formula	system	theory	remark	200 °C forward rate constant, log10(k/s⁻¹)	300 °C forward rate constant, log10(k/s⁻¹)	400 °C forward rate constant, log10(k/s⁻¹)	log10 of the reverse rate coefficient in s⁻¹ per surface site at 300 °C, for unit coverages of the reacting species
the reaction chain-C6* → 2 CCC* on Ru(10-15)	chain-C6: a chain of bare carbon atoms	harmonic transition-state theory on optB88-vdW//rev-vdW-DF2	the same calculation in rev-vdW-DF2 missed its lab check on barriers	2.6	4.5	5.8	3.2